Simulation summary

crystal & case & method & remark & result \\
\hline
F⁻-induced Si–N bond scission in the SiBN model cluster Si(OH)₃-NHBH₂ in water & 3 further explicit waters, etchant at 1 mol/L, associative path & r2SCAN-D4/SMD//B3LYP-D4 & this method missed its lab check & G_rel of the reactant complex (RC) at 25 °C, with the infinitely separated reactants set to zero 0.3 kJ/mol; G_rel of the 1st TS (forming Si–F bond, 25 °C, zero at separated reactants) 33.5 kJ/mol; Gibbs free energy of the intermediate (adduct) relative to the separated reactants at 25 °C 26.8 kJ/mol; ΔG‡ of the second TS (Si–N scission with H transfer, 25 °C) measured from the separated reactants 84.0 kJ/mol; product-complex free energy at 25 °C, referenced to the free reactants -26.4 kJ/mol \\
Si–Si bond breaking by F⁻ attack on Si(OH)₃-SiH₃ in water (cluster model for Si) & 2 further explicit waters, etchant at 1 mol/L, associative path & LC-ωPBE-D3(BJ)/SMD//B3LYP-D4 & this method missed its lab check & G_rel of the reactant complex (RC) at 25 °C, with the infinitely separated reactants set to zero 4.4 kJ/mol; G_rel of the 1st TS (forming Si–F bond, 25 °C, zero at separated reactants) 34.4 kJ/mol; G(first intermediate, adduct) − G(separated reactants) at 25 °C 19.9 kJ/mol; Gibbs free energy of TS2 (Si–Si bond cleavage) relative to the separated reactants at 25 °C 59.2 kJ/mol; Gibbs free energy of the second intermediate (bond cleaved, new group on the central atom) relative to the separated reactants at 25 °C 32.6 kJ/mol; free energy of the H-transfer transition state TS3 relative to the isolated reactants at 25 °C 30.4 kJ/mol \\
Ge-H bond scission by H₃PO₄ in GeH(GeH₃)₂-H (a Ge model cluster) in water & 3 further explicit waters, etchant at 1 mol/L, direct path with no adduct & r2SCAN-D4/SMD//B3LYP-D4 & this method missed its lab check & G_rel of the reactant complex (RC) at 25 °C, with the infinitely separated reactants set to zero 30.6 kJ/mol; free energy barrier measured from the isolated reactants at 25 °C for forming Ge–O and breaking Ge–H with 3 H transfers 137.1 kJ/mol; product-complex free energy at 25 °C, referenced to the free reactants 13.3 kJ/mol \\
the aqueous cleavage of the In-As bond of In(OH)2(H2O)-AsH2 (a cluster model of InAs) by H2SO4 & 3 further explicit waters, etchant at 1 mol/L, its parts already together, a path on which the metal first binds the new group & r2SCAN-D4/SMD//B3LYP-D4 & this method missed its lab check; includes the metal's uptake of water; the metal may hold too few waters & G_rel of the reactant complex (RC) at 25 °C, with the infinitely separated reactants set to zero -89.0 kJ/mol; ΔG of the first intermediate (bond unbroken, new non-aqua ligand on the metal) vs. separated reactants at 25 °C -97.5 kJ/mol; Gibbs free energy change from the isolated reactants to the second transition state (involving 2 H transfers) at 25 °C -15.0 kJ/mol; Gibbs free energy of the second intermediate (bond intact, new non-water ligand on the metal) relative to the separated reactants at 25 °C -56.5 kJ/mol; G_rel of the 3rd TS (In-O bond-forming step, T = 25 °C, zero at separated reactants) -44.8 kJ/mol; ΔG of INT3 vs. separated reactants (bond intact, new ligand other than H2O on the metal, 25 °C) -52.6 kJ/mol \\
the aqueous cleavage of the Si-Si bond of Si(SiH3)F2-SiH3 (a cluster model of silicon) by HF & 2 further explicit waters, etchant at 1 mol/L, associative path & PBE0-D3(BJ)/SMD//B3LYP-D4 & this method missed its lab check & G_rel of the reactant complex (RC) at 25 °C, with the infinitely separated reactants set to zero 27.8 kJ/mol; first transition-state free energy with respect to infinitely separated reactants (silicon–fluorine bond formation and hydrogen transfer, 25 °C) 34.0 kJ/mol; Gibbs free energy of the intermediate (adduct) relative to the separated reactants at 25 °C 31.9 kJ/mol; Gibbs energy ΔG of the second TS (silicon–silicon bond cleavage and hydrogen transfer) relative to the separate reactants at 25 °C 91.8 kJ/mol; product-complex free energy at 25 °C, referenced to the free reactants -73.6 kJ/mol \\
HF-induced Si–C bond rupture in Si(CH₂SiH₃)(OH)₂-CH₂SiH₃ (a molecular model of SiC or SiCO) in aqueous media & 3 further explicit waters, etchant at 1 mol/L, dissociative path & LC-ωPBE-D3(BJ)/SMD//B3LYP-D4 & this method missed its lab check & G_rel of the reactant complex (RC) at 25 °C, with the infinitely separated reactants set to zero 21.5 kJ/mol; Gibbs energy of the first transition state relative to the separated reactants (Si-C breaks and H transfer, 25 °C) 147.6 kJ/mol; Gibbs energy of the first intermediate relative to the separated reactants (with the bond broken and nothing in its place, 25 °C) 118.5 kJ/mol; Gibbs free energy change from the isolated reactants to the second transition state (involving 2 H transfers) at 25 °C 134.6 kJ/mol; Gibbs energy of the second reaction intermediate referenced to the infinitely separated reactants (after bond scission, with no group in its place, 25 °C) 134.3 kJ/mol; product-complex free energy at 25 °C, referenced to the free reactants -77.4 kJ/mol \\
oxidative reaction of CH3C(O)OOH with the Ge–Ge linkage of Ge(GeH₃)(OH)₂–GeH₃ (a molecular model of germanium) in aqueous medium & 3 further explicit waters, etchant at 1 mol/L, multistep oxidation & PBE0-D3(BJ)/SMD//B3LYP-D4 & this method missed its lab check & G_rel of the reactant complex (RC) at 25 °C, with the infinitely separated reactants set to zero 11.5 kJ/mol; ΔG‡(TS1) relative to separated reactants (Ge–O formation + 2 H transfers, 25 °C) 68.8 kJ/mol; Gibbs free energy of the intermediate (adduct) relative to the separated reactants at 25 °C 63.7 kJ/mol; Gibbs free energy of TS2 (Ge–O bond formation, Ge–Ge and O–O bond cleavage) relative to the separated reactants at 25 °C 96.0 kJ/mol; product-complex free energy at 25 °C, referenced to the free reactants -356.1 kJ/mol \\
Si–N bond rupture upon HF attack on the silicon nitride model compound SiF₃-NH₂ in aqueous media & 3 further explicit waters, etchant at 1 mol/L, associative path & PBE0-D3(BJ)/SMD//B3LYP-D4 & this method missed its lab check & G_rel of the reactant complex (RC) at 25 °C, with the infinitely separated reactants set to zero 28.2 kJ/mol; ΔG‡(TS1) relative to separated reactants (Si–F formation + 2 H transfers, 25 °C) 32.8 kJ/mol; G(first intermediate, adduct) − G(separated reactants) at 25 °C -5.0 kJ/mol; relative Gibbs energy of the adduct INT2 (25 °C, separated reactants as zero) -49.4 kJ/mol; G_rel of the 3rd TS (Si-O bond-forming step, T = 25 °C, zero at separated reactants) -33.3 kJ/mol; G_rel of the 3rd intermediate (adduct, T = 25 °C, zero at isolated reactants) -70.5 kJ/mol \\